HSE06 predicts that the (101) surface of Nb2Ni4O9 in Pbcn (outermost layer O (out of 5 O), subsurface O, Ni, 4 O (out of 5 O), Nb, Ni, Ni2Nb, 6 O, Ni2Nb, Ni, Nb and 5 O, from the bulk band edges) has a CBM depth below vacuum of 3.83 eV.
HSE06 predicts that the (111) surface of thortveitite (O7Sc2Si2) (outermost layer O, subsurface ScO, from the bulk band edges) has a CBM depth below vacuum of 1.66 eV.
HSE06 predicts that the (0001) surface of ordered MoSe0.5S1.5 in P-6m2 (outermost layer S, subsurface Mo, S, S, Mo, S and S, from the bulk band edges) has a CBM depth below vacuum of 4.42 eV.
r2SCAN+U predicts that the (001) surface of BiGaMnO5 in Pbam (outermost layer a half-occupied layer of Bi2O2, subsurface MnO2, from the bulk band edges) has a CBM depth below vacuum of 3.52 eV.